Relaxed structures from a DFT study of Co on Zn's site in ZnTe (F-43m)

They can include metastable forms and reference structures, such as a clean host or a free molecule. Learned potentials proposed many of the starting structures, and made any amorphous part.

A periodic cell (CoTe128Zn127, charge -1, net moment 2 μB), relaxed in DD-r2SCAN (12.7% exact exchange):
256
Lattice="-12.2225 12.2225 12.2225 12.2225 -12.2225 12.2225 12.2225 12.2225 -12.2225" pbc="T T T"
Te 13.683 10.731 -10.731
Te 10.731 13.684 -10.731
Zn 12.254 9.189 -9.189
Zn 9.189 12.255 -9.189
Te 7.641 7.642 -7.642
Te 13.75 7.635 -7.634
Te 10.693 10.693 -7.648
Te 7.634 13.751 -7.635
Zn 6.116 6.117 -6.116
Zn 12.228 6.112 -6.111
Zn 9.176 9.176 -6.121
Zn 6.111 12.229 -6.111
Zn 12.22 12.221 -6.131
Te 7.643 4.587 -4.587
Te 13.751 4.58 -4.579
Te 4.586 7.644 -4.587
Te 10.696 7.64 -4.585
Te 7.64 10.697 -4.585
Te 4.579 13.752 -4.58
Zn 6.111 3.06 -3.06
Zn 12.223 3.053 -3.053
Zn 3.059 6.111 -3.06
Zn 9.17 6.114 -3.058
Zn 15.282 6.108 -3.053
Zn 6.114 9.171 -3.058
Zn 12.225 9.169 -3.06
Zn 3.053 12.223 -3.053
Zn 9.168 12.226 -3.06
Zn 6.107 15.283 -3.053
Zn 18.348 3.042 -3.042
Zn 3.042 18.349 -3.042
Te 1.566 1.566 -1.566
Te 7.634 1.527 -1.527
Te 13.752 1.527 -1.526
Te 19.876 1.524 -1.524
Te 4.6 4.6 -1.531
Te 10.693 4.583 -1.526
Te 16.809 4.58 -1.526
Te 1.527 7.635 -1.527
Te 7.646 7.647 -1.529
Te 13.75 7.638 -1.528
Te 4.582 10.694 -1.526
Te 10.697 10.698 -1.529
Te 1.526 13.752 -1.526
Te 7.638 13.751 -1.527
Te 4.58 16.81 -1.526
Te 1.523 19.876 -1.524
Co 0.075 0.075 -0.075
Zn 6.091 0.001 -0.001
Zn 12.221 0.001 0
Zn 18.354 -0.001 0.002
Zn 21.426 3.011 0.049
Zn 3.057 3.058 -0.023
Zn 9.161 3.055 -0.001
Zn 15.283 3.054 0.004
Zn 0.001 6.091 -0.001
Zn 6.118 6.119 -0.003
Zn 12.222 6.111 0.001
Zn 3.054 9.161 -0.001
Zn 9.171 9.172 0.001
Zn 0 12.222 0
Zn 6.111 12.223 0.001
Zn 3.053 15.284 0.004
Zn -0.002 18.354 0.002
Zn 3.01 21.426 0.049
Te 7.631 -1.527 1.527
Te 13.752 -1.525 1.526
Te 19.87 -1.529 1.53
Te 4.567 1.522 1.528
Te 10.692 1.527 1.528
Te 16.811 1.527 1.528
Te 1.522 4.568 1.528
Te 7.635 4.582 1.529
Te 13.75 4.583 1.529
Te -1.528 7.632 1.527
Te 4.581 7.636 1.529
Te 10.694 7.639 1.53
Te 1.527 10.693 1.528
Te 7.639 10.695 1.53
Te -1.526 13.752 1.525
Te 4.582 13.751 1.529
Te 1.527 16.811 1.528
Te -1.53 19.871 1.53
Zn 18.343 -3.046 3.047
Zn 3.01 -0.048 3.019
Zn -0.049 3.011 3.019
Zn 6.095 3.043 3.046
Zn 3.043 6.096 3.046
Zn -3.047 18.344 3.047
Zn 6.102 -3.058 3.059
Zn 12.221 -3.051 3.051
Zn 9.159 -0.003 3.054
Zn 15.283 0.003 3.055
Zn 12.22 3.056 3.057
Zn 18.339 3.058 3.059
Zn -3.059 6.103 3.058
Zn 9.163 6.108 3.056
Zn 15.275 6.114 3.06
Zn -0.003 9.16 3.054
Zn 6.108 9.163 3.056
Zn 12.219 9.169 3.063
Zn -3.051 12.222 3.051
Zn 3.055 12.221 3.057
Zn 9.168 12.22 3.063
Zn 0.003 15.283 3.054
Zn 6.113 15.276 3.06
Zn 3.057 18.339 3.059
Te 7.638 -4.585 4.585
Te 13.751 -4.576 4.576
Te 4.578 -1.527 4.58
Te 10.692 -1.528 4.584
Te 16.807 -1.526 4.583
Te 1.523 1.524 4.569
Te 7.634 1.527 4.582
Te 13.75 1.528 4.584
Te -1.527 4.579 4.58
Te 4.578 4.579 4.581
Te 10.694 4.583 4.585
Te 16.803 4.585 4.586
Te -4.586 7.639 4.585
Te 1.526 7.635 4.582
Te 7.637 7.638 4.584
Te 13.749 7.641 4.588
Te -1.528 10.693 4.584
Te 4.583 10.694 4.585
Te 10.695 10.695 4.591
Te 7.64 13.749 4.588
Te -4.576 13.752 4.576
Te 1.528 13.75 4.584
Te -1.527 16.808 4.583
Te 4.585 16.804 4.586
Zn 6.115 -6.116 6.117
Zn 12.225 -6.103 6.104
Zn 3.057 -3.059 6.106
Zn 9.166 -3.059 6.115
Zn 15.28 -3.052 6.108
Zn 6.103 -0.006 6.106
Zn 12.221 0 6.112
Zn 3.042 3.042 6.096
Zn -3.06 3.058 6.106
Zn 9.162 3.054 6.109
Zn 15.275 3.06 6.115
Zn -6.117 6.116 6.117
Zn -0.007 6.104 6.106
Zn 6.105 6.106 6.107
Zn 12.216 6.117 6.119
Zn -3.06 9.167 6.114
Zn 3.053 9.162 6.109
Zn 9.164 9.164 6.12
Zn 15.265 9.177 6.127
Zn -6.104 12.225 6.104
Zn -0.001 12.221 6.112
Zn 6.117 12.217 6.119
Zn -3.052 15.281 6.108
Zn 3.059 15.275 6.115
Zn 9.176 15.266 6.127
Te 7.641 -7.643 7.644
Te 13.754 -7.622 7.623
Te 4.585 -4.586 7.642
Te 10.693 -4.587 7.641
Te 1.527 -1.528 7.634
Te 7.637 -1.528 7.64
Te 13.749 -1.528 7.64
Te -1.528 1.527 7.634
Te 4.579 1.527 7.636
Te 10.693 1.528 7.64
Te -4.586 4.585 7.641
Te 1.526 4.58 7.636
Te 7.636 4.581 7.638
Te 13.748 4.587 7.643
Te -7.644 7.642 7.644
Te -1.529 7.638 7.639
Te 4.581 7.637 7.638
Te 10.695 7.643 7.644
Te -4.587 10.693 7.641
Te 1.528 10.694 7.64
Te 7.642 10.696 7.644
Te -1.529 13.749 7.64
Te 4.587 13.749 7.643
Te -7.623 13.754 7.623
Te 13.744 10.694 7.655
Te 10.694 13.745 7.655
Zn 12.245 -9.165 9.165
Zn 9.176 -6.126 9.179
Zn 6.113 -3.06 9.169
Zn 12.223 -3.061 9.168
Zn 3.053 -0.003 9.162
Zn 9.165 -0.002 9.167
Zn -0.004 3.054 9.162
Zn 6.107 3.053 9.163
Zn 12.219 3.061 9.169
Zn -3.061 6.114 9.169
Zn 3.052 6.108 9.163
Zn 9.163 6.117 9.165
Zn -6.127 9.177 9.179
Zn -0.002 9.166 9.167
Zn 6.116 9.164 9.165
Zn 12.173 9.204 9.212
Zn -9.165 12.245 9.165
Zn -3.062 12.223 9.168
Zn 3.06 12.219 9.169
Zn 9.203 12.174 9.212
Te 10.694 -7.655 10.701
Te 7.64 -4.587 10.696
Te 4.582 -1.529 10.695
Te 10.694 -1.53 10.696
Te 1.526 1.527 10.693
Te 7.638 1.528 10.695
Te -1.529 4.583 10.695
Te 4.579 4.58 10.694
Te 10.694 4.589 10.696
Te -4.588 7.641 10.696
Te 1.527 7.639 10.695
Te 7.634 7.635 10.695
Te -7.656 10.694 10.701
Te -1.531 10.694 10.696
Te 4.588 10.695 10.696
Te 10.73 10.731 10.761
Zn 6.116 -6.118 12.229
Zn 3.055 -3.056 12.225
Zn 9.168 -3.062 12.225
Zn 0 0.001 12.224
Zn 6.111 -0.001 12.223
Zn -3.057 3.056 12.225
Zn 3.053 3.054 12.222
Zn 9.168 3.061 12.22
Zn -6.119 6.117 12.229
Zn -0.002 6.111 12.223
Zn 6.111 6.112 12.217
Zn -3.063 9.169 12.225
Zn 3.06 9.168 12.22
Zn 9.189 9.189 12.19
Te 7.642 -7.644 13.75
Te 7.64 4.585 13.749
Te -7.645 7.643 13.75
Te 4.585 7.64 13.749
Te 4.583 -4.585 13.751
Te 1.527 -1.528 13.753
Te 7.639 -1.53 13.751
Te -1.529 1.527 13.753
Te 4.582 1.527 13.751
Te -4.586 4.584 13.751
Te 1.526 4.583 13.751
Te -1.531 7.639 13.751
Zn 6.108 -3.056 15.282
Zn 3.054 0.001 15.284
Zn 0 3.055 15.284
Zn 6.114 3.059 15.275
Zn -3.057 6.108 15.282
Zn 3.058 6.115 15.275
Te 4.581 -1.529 16.81
Te 1.527 1.527 16.811
Te -1.53 4.582 16.81
Te 4.586 4.587 16.801
Zn 3.059 3.06 18.334
Zn 0.001 0.001 18.354

A periodic cell (CoTe128Zn127, net moment 3 μB), relaxed in r2SCAN:
256
Lattice="-12.2279 12.2279 12.2279 12.2279 -12.2279 12.2279 12.2279 12.2279 -12.2279" pbc="T T T"
Zn 12.23 9.181 -9.18
Zn 9.179 12.231 -9.179
Te 7.643 7.643 -7.643
Te 13.755 7.648 -7.648
Te 10.7 10.701 -7.644
Te 7.648 13.756 -7.648
Zn 6.114 6.114 -6.114
Zn 12.227 6.117 -6.117
Zn 9.172 9.172 -6.115
Zn 6.117 12.228 -6.117
Te 7.641 4.585 -4.585
Te 13.756 4.587 -4.588
Te 4.585 7.641 -4.585
Te 10.699 7.643 -4.586
Te 7.643 10.7 -4.586
Te 4.587 13.756 -4.587
Zn 6.112 3.056 -3.056
Zn 12.228 3.058 -3.058
Zn 18.342 3.056 -3.056
Zn 3.056 6.113 -3.056
Zn 9.17 6.113 -3.058
Zn 15.284 6.114 -3.057
Zn 6.114 9.171 -3.057
Zn 12.228 9.171 -3.057
Zn 3.058 12.228 -3.058
Zn 9.171 12.228 -3.057
Zn 6.114 15.286 -3.057
Zn 3.056 18.343 -3.056
Te 1.502 1.503 -1.502
Te 7.642 1.528 -1.528
Te 13.755 1.529 -1.529
Te 19.872 1.528 -1.527
Te 4.58 4.58 -1.527
Te 10.699 4.585 -1.529
Te 16.813 4.585 -1.529
Te 1.528 7.642 -1.528
Te 7.64 7.64 -1.529
Te 13.756 7.642 -1.528
Te 4.586 10.699 -1.529
Te 10.699 10.699 -1.528
Te 1.529 13.756 -1.529
Te 7.642 13.757 -1.528
Te 4.585 16.814 -1.528
Te 1.527 19.873 -1.527
Co 0 0.001 0.001
Zn 6.112 0 0
Zn 12.227 0 0.001
Zn 18.343 0 0
Zn 3.048 3.049 -0.002
Zn 9.17 3.057 0
Zn 15.284 3.057 0
Zn 0 6.113 0
Zn 6.111 6.111 0
Zn 12.227 6.114 0
Zn 3.057 9.171 0
Zn 9.169 9.17 0
Zn 0 12.228 0
Zn 6.114 12.228 0
Zn 3.057 15.285 0
Zn 0 18.343 0.001
Te 1.502 -1.501 1.503
Te 7.642 -1.528 1.529
Te 13.755 -1.529 1.53
Te 19.872 -1.527 1.528
Te -1.503 1.503 1.503
Te 4.583 1.529 1.528
Te 10.699 1.529 1.53
Te 16.813 1.528 1.529
Te 1.528 4.584 1.528
Te 7.642 4.585 1.529
Te 13.756 4.585 1.529
Te -1.529 7.642 1.528
Te 4.585 7.642 1.529
Te 10.699 7.642 1.529
Te 1.529 10.699 1.529
Te 7.642 10.699 1.529
Te -1.529 13.756 1.529
Te 4.585 13.756 1.529
Te 1.528 16.813 1.529
Te -1.528 19.873 1.528
Zn 3.048 -0.001 3.049
Zn -0.002 3.049 3.048
Zn 6.112 -3.056 3.057
Zn 12.227 -3.058 3.059
Zn 18.343 -3.056 3.057
Zn 9.17 0 3.058
Zn 15.284 0 3.057
Zn 6.113 3.057 3.057
Zn 12.227 3.058 3.059
Zn 18.343 3.056 3.056
Zn -3.056 6.113 3.056
Zn 3.056 6.113 3.057
Zn 9.17 6.114 3.058
Zn 15.285 6.114 3.058
Zn 0 9.171 3.057
Zn 6.114 9.171 3.058
Zn 12.227 9.171 3.057
Zn -3.059 12.228 3.058
Zn 3.058 12.228 3.058
Zn 9.171 12.228 3.057
Zn 0 15.285 3.057
Zn 6.113 15.285 3.058
Zn -3.056 18.343 3.057
Zn 3.055 18.343 3.056
Te 7.64 -4.585 4.585
Te 13.756 -4.587 4.588
Te 4.579 -1.526 4.581
Te 10.699 -1.528 4.586
Te 16.814 -1.528 4.585
Te 1.528 1.529 4.584
Te 7.642 1.529 4.586
Te 13.756 1.529 4.586
Te -1.527 4.581 4.58
Te 4.585 4.586 4.586
Te 10.699 4.588 4.588
Te 16.814 4.585 4.585
Te -4.585 7.641 4.585
Te 1.529 7.642 4.585
Te 7.643 7.643 4.587
Te 13.756 7.643 4.586
Te -1.529 10.699 4.586
Te 4.587 10.7 4.588
Te 10.699 10.7 4.586
Te -4.588 13.756 4.587
Te 1.528 13.756 4.586
Te 7.642 13.757 4.586
Te -1.529 16.814 4.585
Te 4.584 16.815 4.585
Zn 6.113 -6.114 6.114
Zn 12.227 -6.117 6.117
Zn 3.055 -3.056 6.113
Zn 9.17 -3.057 6.114
Zn 15.285 -3.057 6.115
Zn 0 0.001 6.113
Zn 6.11 0.001 6.111
Zn 12.227 0 6.115
Zn -3.056 3.057 6.113
Zn 3.056 3.057 6.114
Zn 9.17 3.058 6.115
Zn 15.285 3.057 6.114
Zn -6.115 6.114 6.114
Zn 0 6.111 6.111
Zn 6.114 6.114 6.115
Zn 12.228 6.118 6.118
Zn -3.058 9.171 6.114
Zn 3.057 9.171 6.115
Zn 9.172 9.172 6.116
Zn -6.118 12.228 6.117
Zn -0.001 12.228 6.114
Zn 6.117 12.228 6.118
Zn -3.058 15.285 6.114
Zn 3.057 15.285 6.114
Te 7.642 -7.643 7.643
Te 13.755 -7.648 7.648
Te 4.584 -4.585 7.641
Te 10.699 -4.586 7.643
Te 1.528 -1.528 7.643
Te 7.64 -1.528 7.641
Te 13.756 -1.528 7.643
Te -1.529 1.529 7.643
Te 4.585 1.529 7.643
Te 10.699 1.529 7.643
Te -4.585 4.585 7.642
Te 1.528 4.586 7.643
Te 7.643 4.587 7.644
Te 13.756 4.586 7.643
Te -7.643 7.643 7.643
Te -1.529 7.641 7.641
Te 4.587 7.644 7.644
Te 10.701 7.648 7.649
Te -4.587 10.699 7.643
Te 1.528 10.699 7.643
Te 7.648 10.701 7.649
Te -7.648 13.755 7.648
Te -1.529 13.756 7.642
Te 4.585 13.756 7.643
Zn 12.23 -9.179 9.18
Zn 9.171 -6.115 9.172
Zn 6.113 -3.057 9.171
Zn 12.228 -3.057 9.171
Zn 3.056 0 9.172
Zn 9.169 0 9.17
Zn -0.001 3.058 9.172
Zn 6.114 3.058 9.171
Zn 12.228 3.057 9.172
Zn -3.058 6.114 9.171
Zn 3.057 6.115 9.171
Zn 9.172 6.116 9.173
Zn -6.116 9.172 9.172
Zn -0.001 9.17 9.17
Zn 6.115 9.172 9.173
Zn 12.225 9.18 9.18
Zn -9.18 12.23 9.18
Zn -3.058 12.228 9.171
Zn 3.056 12.228 9.171
Zn 9.179 12.226 9.18
Te 10.7 -7.644 10.7
Te 7.642 -4.586 10.699
Te 4.585 -1.529 10.7
Te 10.698 -1.529 10.699
Te 1.528 1.53 10.7
Te 7.642 1.528 10.7
Te -1.529 4.586 10.7
Te 4.587 4.588 10.7
Te 10.7 4.586 10.7
Te -4.587 7.643 10.7
Te 1.528 7.643 10.7
Te 7.648 7.649 10.702
Te -7.645 10.701 10.701
Te -1.529 10.699 10.699
Te 4.585 10.7 10.7
Te 10.725 10.726 10.726
Zn 9.18 -9.179 12.23
Zn 6.117 -6.118 12.228
Zn 3.057 -3.058 12.228
Zn 9.17 -3.057 12.228
Zn -0.001 0 12.228
Zn 6.113 0 12.228
Zn -3.059 3.059 12.229
Zn 3.058 3.059 12.228
Zn 9.171 3.057 12.228
Zn -6.118 6.118 12.228
Zn -0.001 6.115 12.229
Zn 6.117 6.118 12.229
Zn -9.18 9.181 12.231
Zn -3.058 9.171 12.229
Zn 3.056 9.171 12.229
Zn 9.18 9.18 12.226
Te 7.648 -7.648 13.755
Te 4.587 -4.588 13.756
Te 1.528 -1.529 13.756
Te 7.642 -1.529 13.757
Te -1.53 1.529 13.756
Te 4.585 1.529 13.756
Te -4.588 4.588 13.757
Te 1.528 4.586 13.757
Te 7.643 4.586 13.757
Te -7.649 7.649 13.756
Te -1.529 7.643 13.757
Te 4.586 7.643 13.757
Zn 6.114 -3.058 15.285
Zn 3.056 0 15.285
Zn 0 3.057 15.285
Zn 6.113 3.057 15.285
Zn -3.058 6.115 15.286
Zn 3.057 6.114 15.286
Te 4.584 -1.529 16.814
Te 1.528 1.528 16.813
Te -1.529 4.585 16.814
Te 4.584 4.585 16.815
Zn 3.056 -3.056 18.343
Zn 0 0 18.343
Zn -3.057 3.056 18.343
Zn 3.056 3.056 18.343
Te 1.527 -1.527 19.872
Te -1.528 1.528 19.872

A periodic cell (CoTe128Zn127, charge -1, net moment 2 μB), relaxed in r2SCAN:
256
Lattice="-12.2279 12.2279 12.2279 12.2279 -12.2279 12.2279 12.2279 12.2279 -12.2279" pbc="T T T"
Te 13.675 10.747 -10.747
Te 10.747 13.675 -10.747
Zn 12.26 9.194 -9.194
Zn 9.194 12.261 -9.194
Te 10.697 10.698 -7.652
Te 7.645 7.646 -7.645
Te 13.756 7.639 -7.639
Te 7.639 13.757 -7.639
Zn 6.119 6.12 -6.119
Zn 12.234 6.115 -6.114
Zn 9.18 9.18 -6.124
Zn 6.114 12.235 -6.115
Zn 12.225 12.226 -6.134
Te 7.647 4.589 -4.589
Te 13.757 4.582 -4.582
Te 4.588 7.648 -4.589
Te 10.701 7.644 -4.587
Te 7.643 10.702 -4.587
Te 4.581 13.758 -4.582
Zn 6.114 3.062 -3.061
Zn 12.228 3.055 -3.055
Zn 3.061 6.114 -3.061
Zn 9.174 6.117 -3.06
Zn 15.289 6.11 -3.054
Zn 6.117 9.175 -3.06
Zn 12.231 9.172 -3.061
Zn 3.054 12.229 -3.055
Zn 9.172 12.231 -3.061
Zn 6.109 15.289 -3.054
Zn 18.356 3.044 -3.043
Zn 3.043 18.357 -3.043
Te 1.561 1.562 -1.561
Te 7.637 1.528 -1.528
Te 13.758 1.527 -1.527
Te 19.885 1.524 -1.524
Te 4.6 4.601 -1.532
Te 10.698 4.585 -1.527
Te 16.817 4.582 -1.527
Te 1.527 7.638 -1.528
Te 7.649 7.65 -1.529
Te 13.756 7.642 -1.528
Te 4.584 10.699 -1.527
Te 10.701 10.702 -1.53
Te 1.527 13.758 -1.527
Te 7.641 13.757 -1.528
Te 4.581 16.818 -1.527
Te 1.523 19.886 -1.524
Co 0.078 0.078 -0.078
Zn 6.094 0.002 -0.001
Zn 12.226 0.001 0
Zn 18.362 -0.002 0.002
Zn 21.439 3.008 0.049
Zn 3.058 3.059 -0.021
Zn 9.165 3.056 0
Zn 15.29 3.055 0.004
Zn 0.001 6.095 -0.001
Zn 6.121 6.121 -0.003
Zn 12.227 6.114 0.001
Zn 3.055 9.166 0
Zn 9.175 9.176 0.001
Zn 0 12.227 0
Zn 6.113 12.228 0.001
Zn 3.054 15.29 0.004
Zn -0.003 18.362 0.002
Zn 3.007 21.44 0.048
Te 7.635 -1.528 1.528
Te 13.758 -1.526 1.526
Te 19.88 -1.53 1.53
Te 4.568 1.522 1.529
Te 10.697 1.528 1.529
Te 16.818 1.528 1.529
Te 1.522 4.569 1.529
Te 7.638 4.584 1.53
Te 13.756 4.585 1.53
Te -1.528 7.635 1.528
Te 4.583 7.639 1.53
Te 10.699 7.643 1.531
Te 1.528 10.697 1.529
Te 7.642 10.699 1.531
Te -1.527 13.758 1.526
Te 4.584 13.757 1.53
Te 1.527 16.819 1.529
Te -1.531 19.88 1.53
Zn 18.351 -3.047 3.048
Zn 3.007 -0.048 3.016
Zn -0.049 3.008 3.016
Zn 6.098 3.045 3.047
Zn 3.044 6.099 3.047
Zn -3.048 18.352 3.048
Zn 6.104 -3.059 3.059
Zn 12.227 -3.052 3.053
Zn 9.164 -0.003 3.056
Zn 15.289 0.003 3.056
Zn 12.225 3.058 3.059
Zn 18.347 3.059 3.061
Zn -3.06 6.105 3.06
Zn 9.167 6.111 3.058
Zn 15.282 6.117 3.062
Zn -0.003 9.164 3.056
Zn 6.111 9.168 3.058
Zn 12.225 9.173 3.064
Zn -3.053 12.227 3.053
Zn 3.057 12.226 3.059
Zn 9.172 12.225 3.064
Zn 0.003 15.29 3.056
Zn 6.116 15.283 3.062
Zn 3.059 18.347 3.061
Te 7.641 -4.587 4.587
Te 13.757 -4.578 4.578
Te 4.576 -1.527 4.578
Te 10.697 -1.529 4.586
Te 16.815 -1.526 4.585
Te 1.523 1.524 4.571
Te 7.637 1.527 4.584
Te 13.756 1.529 4.587
Te -1.527 4.577 4.578
Te 4.58 4.581 4.583
Te 10.698 4.587 4.589
Te 16.811 4.587 4.588
Te -4.587 7.642 4.587
Te 1.527 7.638 4.584
Te 7.641 7.641 4.587
Te 13.755 7.645 4.59
Te -1.529 10.697 4.586
Te 4.586 10.699 4.589
Te 10.7 10.7 4.593
Te -4.579 13.758 4.578
Te 1.528 13.756 4.587
Te 7.644 13.755 4.59
Te -1.527 16.815 4.585
Te 4.587 16.812 4.588
Zn 6.118 -6.119 6.12
Zn 12.231 -6.106 6.107
Zn 3.059 -3.06 6.109
Zn 9.17 -3.06 6.117
Zn 15.287 -3.053 6.111
Zn 6.104 -0.007 6.106
Zn 12.226 0 6.114
Zn 3.043 3.043 6.099
Zn -3.061 3.059 6.109
Zn 9.166 3.055 6.112
Zn 15.281 3.062 6.118
Zn -6.12 6.119 6.12
Zn -0.007 6.105 6.106
Zn 6.108 6.109 6.11
Zn 12.221 6.122 6.123
Zn -3.061 9.17 6.117
Zn 3.054 9.166 6.112
Zn 9.168 9.169 6.123
Zn 15.272 9.181 6.13
Zn -6.107 12.231 6.107
Zn -0.001 12.227 6.114
Zn 6.121 12.221 6.123
Zn -3.053 15.288 6.111
Zn 3.061 15.282 6.118
Zn 9.18 15.273 6.13
Te 7.645 -7.647 7.647
Te 13.76 -7.627 7.627
Te 4.587 -4.588 7.645
Te 10.697 -4.589 7.645
Te 1.527 -1.529 7.637
Te 7.639 -1.529 7.642
Te 13.755 -1.529 7.643
Te -1.529 1.528 7.637
Te 4.581 1.527 7.639
Te 10.697 1.529 7.643
Te -4.588 4.587 7.645
Te 1.526 4.582 7.639
Te 7.64 4.584 7.641
Te 13.754 4.59 7.646
Te -7.648 7.645 7.647
Te -1.529 7.64 7.642
Te 4.583 7.64 7.641
Te -4.59 10.698 7.645
Te 1.528 10.698 7.643
Te -7.627 13.761 7.627
Te -1.53 13.755 7.644
Te 4.589 13.755 7.646
Te 10.7 7.65 7.651
Te 7.649 10.701 7.651
Te 13.75 10.7 7.659
Te 10.699 13.75 7.659
Zn 12.249 -9.169 9.169
Zn 9.18 -6.129 9.184
Zn 6.116 -3.062 9.173
Zn 12.228 -3.062 9.172
Zn 3.054 -0.004 9.166
Zn 9.169 -0.002 9.171
Zn -0.004 3.055 9.166
Zn 6.11 3.054 9.167
Zn 12.224 3.062 9.173
Zn -3.062 6.117 9.173
Zn 3.053 6.11 9.167
Zn 9.167 6.119 9.169
Zn -6.13 9.181 9.184
Zn -0.003 9.169 9.171
Zn 6.119 9.167 9.169
Zn 12.179 9.212 9.22
Zn -9.17 12.25 9.169
Zn -3.063 12.229 9.172
Zn 3.062 12.224 9.173
Zn 9.211 12.18 9.22
Te 10.699 -7.659 10.706
Te 7.644 -4.59 10.701
Te 4.585 -1.53 10.699
Te 10.698 -1.531 10.7
Te 1.527 1.527 10.698
Te 7.641 1.528 10.699
Te -1.53 4.585 10.699
Te 4.581 4.582 10.698
Te 10.699 4.591 10.7
Te -4.591 7.645 10.701
Te 1.528 7.642 10.699
Te 7.639 7.639 10.699
Te -7.66 10.7 10.706
Te -1.531 10.699 10.7
Te 4.59 10.699 10.7
Te 10.747 10.747 10.781
Zn 6.121 -6.123 12.235
Zn 3.057 -3.058 12.23
Zn 9.172 -3.064 12.231
Zn 0 0.001 12.229
Zn 6.113 -0.001 12.228
Zn -3.059 3.058 12.23
Zn 3.054 3.055 12.227
Zn 9.172 3.062 12.225
Zn -6.124 6.122 12.235
Zn -0.002 6.114 12.228
Zn 6.114 6.115 12.221
Zn -3.064 9.173 12.231
Zn 3.061 9.172 12.225
Zn 9.194 9.194 12.195
Te 7.649 -7.651 13.755
Te 4.586 -4.588 13.757
Te 1.528 -1.529 13.759
Te 7.642 -1.531 13.757
Te -1.53 1.528 13.759
Te 4.584 1.527 13.757
Te -4.589 4.587 13.757
Te 1.527 4.585 13.757
Te 7.643 4.588 13.755
Te -7.652 7.65 13.755
Te -1.531 7.643 13.757
Te 4.587 7.644 13.755
Zn 6.111 -3.058 15.289
Zn 3.055 0.001 15.291
Zn 0 3.056 15.291
Zn 6.117 3.06 15.281
Zn -3.058 6.111 15.289
Zn 3.059 6.117 15.281
Te 4.583 -1.53 16.817
Te 1.528 1.528 16.818
Te -1.531 4.584 16.817
Te 4.588 4.589 16.809
Zn 3.061 3.062 18.342
Zn 0.001 0.002 18.362
